DFT results

DFT-HSE06 predicts that orthorhombic Al2 B2 N5 Y1 (space group Imm2) has a calculated smallest direct gap of 2.369 eV.
TASK gives K3ClBr2 (space group P-3m1) (at 0.5 GPa) a calculated smallest direct gap of 7.991 eV.
HSE03 gives InTaO4 (space group C2/m) a calculated smallest direct gap of 5.373 eV.
DD-r2SCANH gives trigonal cesium zirconium fluoride Cs$_{2}$ZrF$_{6}$ (space group P$\bar{3}$m1) (keeping the Cs$_{2}$TiF$_{6}$ lattice) a calculated smallest direct gap of 12.16 eV.
DFT-HSE06 predicts that In2Ga2AlAs5 (space group I-4m2) (+0.8% biaxial strain in the (001) plane) has a calculated smallest direct gap of 1.030 eV, a strain-induced change in total energy of 1.026 meV/atom and a half-trace of the in-plane stress tensor (compression negative) of 0.812 GPa.
TPSS gives Pb3SnS4 (space group R-3m) a calculated smallest direct gap of 0.162 eV.
DFT (LDA) predicts that gamma-InSe (space group R3m) (at 1.5 GPa) has a calculated smallest direct gap of 0.282 eV. As measured, InSe (rhombohedral, R3m) at ambient pressure has a smallest direct gap of 1.35 eV.
CAM-B3LYP predicts that tetragonal indium gallium aluminum antimonide InGa$_{2}$AlSb$_{4}$ (space group P$\bar{4}$2m) ((001) in-plane biaxial strain of +2%) has a calculated smallest direct gap of 2.516 eV, a strain-induced change in total energy of 6.535 meV/atom and a half-trace of the in-plane stress tensor (compression negative) of 1.753 GPa.